Compound & Symmetry & Functional & Remark & Result \\
\hline
hP12-B₂W & - & r2SCAN+SOC & The undoped crystal's own electrons and holes change the coefficient by 10 μV/K or more up to 10²¹ per cm³ at 300 K, up to 10²¹ at 600 K and up to 10²¹ at 900 K, and the second set's often at heavier doping and lower temperature too. Those values, of which some even have their sign reversed, hang on the overlap, and on giving electrons and holes the same relaxation time. r2SCAN can close a real gap & thermoelectric power of the undoped crystal parallel to the c axis at 300 K -3 μV K⁻¹; thermoelectric power of the undoped crystal parallel to the c axis at 600 K -6 μV K⁻¹ \\
tetragonal GeTe₂ & #122 & HSE06+SOC & - & thermoelectric power of the undoped crystal parallel to the c axis at 600 K 9 μV K⁻¹ \\
rhombohedral Al₄As₄CdSe & #160 & HSE06+SOC & - & S_a (undoped, 900 K) -561 μV K⁻¹; thermoelectric power of the undoped crystal parallel to the c axis at 900 K -518 μV K⁻¹ \\
monoclinic ScSe₂ & #12 & HSE06+SOC & - & thermoelectric power of the undoped crystal along its least conducting principal axis at 900 K -31 μV K⁻¹ \\
rhombohedral BiScTe₃ & #160 & r2SCAN+SOC & The undoped crystal's own electrons and holes change the coefficient by 10 μV/K or more up to 10¹⁹ per cm³ at 300 K, up to 10¹⁹ at 600 K and up to 10²⁰ at 900 K, and the second set's often at heavier doping and lower temperature too. Those values hang on the gap, and on giving electrons and holes the same relaxation time. r2SCAN usually makes a gap too narrow. HSE06 gives these bands a gap of 0.02 eV & thermoelectric power of the undoped crystal at 300 K -1 μV K⁻¹ \\
orthorhombic Sb₂Se₃ & #62 & HSE06+SOC & - & thermoelectric power of the undoped crystal at 600 K -535 μV K⁻¹ \\
hexagonal MoN₂Zn & #194 & r2SCAN+SOC & The undoped crystal's own electrons and holes change the coefficient by 10 μV/K or more up to 10¹⁹ per cm³ at 600 K and up to 10¹⁹ at 900 K, and the second set's often at heavier doping and lower temperature too. Those values, of which some even have their sign reversed, hang on the gap, and on giving electrons and holes the same relaxation time. r2SCAN usually makes a gap too narrow. HSE06 gives these bands a gap of 0.98 eV & S_a (undoped, 300 K) -159 μV K⁻¹ \\
trigonal Ge₃SeTe₂ & #156 & HSE06+SOC & - & S_a (undoped, 900 K) -20 μV K⁻¹ \\
hexagonal AgAsBa & #194 & HSE06+SOC & - & thermoelectric power of the undoped crystal at 300 K 55 μV K⁻¹ \\
tetragonal Cu₂MoTe₄ & #121 & HSE06+SOC & - & S_a (undoped, 600 K) 311 μV K⁻¹; S_a (undoped, 900 K) 248 μV K⁻¹; thermoelectric power of the undoped crystal parallel to the c axis at 600 K 123 μV K⁻¹; thermoelectric power of the undoped crystal parallel to the c axis at 900 K 3 μV K⁻¹ \\
triclinic Fe(C₄H₄N₈)(SCN)₂·2H₂O & #2 & r2SCAN+SOC & The undoped crystal's own electrons and holes change the coefficient by 10 μV/K or more up to 10¹⁹ per cm³ at 600 K and up to 10²⁰ at 900 K, and the second set's often at heavier doping and lower temperature too. Those values hang on the gap, and on giving electrons and holes the same relaxation time. r2SCAN usually makes a gap too narrow; The holes are so heavy that they may hop rather than move in bands, which the calculation assumes & thermoelectric power of the undoped crystal along its least conducting principal axis at 300 K -754 μV K⁻¹ \\
ZrSn2Se4 & Pbam & HSE06+SOC & - & thermoelectric power of the undoped crystal at 600 K -1 μV K⁻¹ \\
Ba5Bi2OTe & P4/mmm & r2SCAN+SOC & The undoped crystal's own electrons and holes change the coefficient by 10 μV/K or more up to 10¹⁸ per cm³ at 600 K and up to 10¹⁹ at 900 K, and the second set's often at heavier doping and lower temperature too. Those values hang on the gap, and on giving electrons and holes the same relaxation time. r2SCAN usually makes a gap too narrow. HSE06 gives these bands a gap of 0.39 eV & thermoelectric power of the undoped crystal parallel to the c axis at 900 K -184 μV K⁻¹ \\
orthorhombic Ag₂HgS₂Se₂Sn & #42 & HSE06+SOC & - & S_a (undoped, 300 K) -252 μV K⁻¹; S_a (undoped, 600 K) -156 μV K⁻¹; S_a (undoped, 900 K) -101 μV K⁻¹; b-axis Seebeck coefficient α_b (undoped, T = 300 K) -1021 μV K⁻¹; b-axis Seebeck coefficient α_b (undoped, T = 600 K) -520 μV K⁻¹; b-axis Seebeck coefficient α_b (undoped, T = 900 K) -343 μV K⁻¹ \\
monoclinic LiS₂Sb & #15 & r2SCAN+SOC & The undoped crystal's own electrons and holes change the coefficient by 10 μV/K or more up to 10¹⁸ per cm³ at 600 K and up to 10¹⁹ at 900 K, and the second set's often at heavier doping and lower temperature too. Those values hang on the gap, and on giving electrons and holes the same relaxation time. r2SCAN usually makes a gap too narrow. HSE06 gives these bands a gap of 0.92 eV & undoped thermopower at 300 K with ∇T along the direction of best electrical conduction -126 μV K⁻¹; undoped Seebeck coefficient along the second-best conducting direction at 300 K -43 μV K⁻¹ \\
fibrous red phosphorus (P) & - & r2SCAN+SOC & - & thermoelectric power of the undoped crystal at 900 K 15 μV K⁻¹ \\
orthorhombic CaSn₄Te₅ & #71 & r2SCAN+SOC & The undoped crystal's own electrons and holes change the coefficient by 10 μV/K or more up to 10¹⁸ per cm³ at 600 K and up to 10¹⁹ at 900 K, and the second set's often at heavier doping and lower temperature too. Those values hang on the gap, and on giving electrons and holes the same relaxation time. r2SCAN usually makes a gap too narrow. HSE06 gives these bands a gap of 0.40 eV & thermoelectric power of the undoped crystal at 900 K 44 μV K⁻¹ \\
rhombohedral AgLaSTe & #166 & r2SCAN+SOC & - & thermoelectric power of the undoped crystal at 900 K -38 μV K⁻¹ \\
KHgSb & P63/mmc & HSE06+SOC & - & thermoelectric power of the undoped crystal parallel to the c axis at 300 K -35 μV K⁻¹; thermoelectric power of the undoped crystal parallel to the c axis at 600 K -37 μV K⁻¹; thermoelectric power of the undoped crystal parallel to the c axis at 900 K -17 μV K⁻¹ \\
Rb2As3 & Fmmm & HSE06+SOC & - & thermoelectric power of the undoped crystal at 600 K 405 μV K⁻¹; thermoelectric power of the undoped crystal at 900 K 281 μV K⁻¹ \\
trigonal AsAuO₆Te & #163 & r2SCAN+SOC & The undoped crystal's own electrons and holes change the coefficient by 10 μV/K or more up to 10²¹ per cm³ at 300 K, up to 10²¹ at 600 K and up to 10²¹ at 900 K, and the second set's often at heavier doping and lower temperature too. Those values, of which some even have their sign reversed, hang on the overlap, and on giving electrons and holes the same relaxation time. r2SCAN can close a real gap & S_a (undoped, 300 K) 6 μV K⁻¹; S_a (undoped, 600 K) -3 μV K⁻¹; S_a (undoped, 900 K) -15 μV K⁻¹; thermoelectric power of the undoped crystal parallel to the c axis at 900 K 25 μV K⁻¹ \\
orthorhombic Au₂BaS₄Sn & #20 & HSE06+SOC & - & S_a (undoped, 600 K) -562 μV K⁻¹; b-axis Seebeck coefficient α_b (undoped, T = 600 K) 105 μV K⁻¹; thermoelectric power of the undoped crystal parallel to the c axis at 600 K 104 μV K⁻¹ \\
cubic Ag₄O₄STe & #198 & HSE06+SOC & - & thermoelectric power of the undoped crystal at 900 K -891 μV K⁻¹ \\
hexagonal N₂SeZr₂ & #194 & HSE06+SOC & - & S_a (undoped, 600 K) -285 μV K⁻¹; S_a (undoped, 900 K) -213 μV K⁻¹; thermoelectric power of the undoped crystal parallel to the c axis at 600 K 25 μV K⁻¹; thermoelectric power of the undoped crystal parallel to the c axis at 900 K -75 μV K⁻¹ \\